Si at the bcc W Σ13 (510)[001] symmetric tilt boundary, ground-state interstitial site, Γ = 1/0.77 atoms/nm² | DFT-r2SCAN (remark: this method missed its lab check) | segregation energy from a substitutional site in bulk W (negative if bound): -2.09 eV